Calculated properties

HSEsol run on InSbSe3, V_Se^{×} (next to 1 In and 2 Sb) in a sheet, cell size N_atoms = 20 finished: VBM depth below vacuum = 5.09 eV
r2SCAN-L run on Zr2MoWSi2 (C2/m) (remark: doubtful: it includes the strain energy of another functional's geometry) finished: mixing energy relative to ZrMoSi and ZrWSi in the I4/mmm structure = 0.854 meV/atom
r2SCAN+SOC run on RhPt3Pd3(10-11) surface (R-3, No. 148), 11.4 Å slab (remark: doubtful: it includes the strain energy of another functional's geometry) finished: E_surf = 2.25 J/m2
HSE12+SOC run on BaZn2AlSn(100) surface (I4mm, No. 107), 6.9 Å slab (remark: doubtful: it includes the strain energy of another functional's geometry) finished: E_surf = 0.80 J/m2
DFT-PBEsol run on Mn5B3 (Fmmm) finished: a = 7.491 Å, b lattice parameter = 7.492 Å, unit cell dimension c = 9.844 Å
hybrid DFT (HSE06) run on Y4SiPTe2 (P2/m, No. 10), Te_Si^{×}, cell size N_atoms = 32 finished: mean density of states in a window of roughly ±0.4 eV centred on EF = 0.284 states/eV per atom
DFT-PBEsol run on BaAg2SiSe2Te2 (C2, No. 5), Bi_Se, site fraction 1/8 finished: substitution energy = 1.75 eV
r2SCAN+SOC run on Ag5In (P-62m) finished: mean density of states in a window of roughly ±0.4 eV centred on EF = 0.270 states/eV per atom
DFT (r2SCAN) run on CaY2As2(100) surface (P4/mbm, No. 127), 3.9 Å slab finished: E_surf = 1.44 J/m2
DFT (r2SCAN) run on Sr2Ti3O8 (C2/m) finished: a = 11.72 Å, b lattice parameter = 6.138 Å, unit cell dimension c = 5.120 Å
r2SCAN+D4 run on orthorhombic Ba2SiO4 (Pnma, No. 62), Sb_Si, site fraction 1/4 finished: total magnetic moment per cell = 1 μB, maximum local spin moment = 0.228 μB
DFT (LDA) run on Au7Ag5(010) surface (C2/m, No. 12), 4.3 Å slab finished: mean density of states in a window of roughly ±0.2 eV centred on EF = 0.293 states/eV per atom